First-principles data

Q: What does r²SCAN+rVV10, with independent particles give for P (Pm-3m)?
A: The k_film(248 nm) is 2.81 and the film n at 248 nm is 0.77.

Q: What does r²SCAN+DMFT at 600 K with a fixed double counting, paramagnetic, with an assumed rate for phonons give for L21 Ni2MnSn?
A: The ρ(T = 600 K) calculated within DMFT is 84 μΩ-cm.

Q: What does the Bethe-Salpeter equation for an X-ray absorption spectrum (on r²SCAN's bands) give for high-temperature cubic perchlorate of potash?
A: The Cl K-edge XANES first-peak cross section (BSE) is 1.53 Mb.

Task: estimate the r²SCAN result for Cu1 Ga7 Sr2 (112) (P-4m2, tetragonal).
Answer: surface formation energy 0.80 J/m²